r²SCAN run on Hf2Cu on 3C-SiC(110) finished: γ_int = 1.29 J/m²
r²SCAN run on ZnS(001) covered by TiAl₃ finished: γ_int = 0.85 J/m²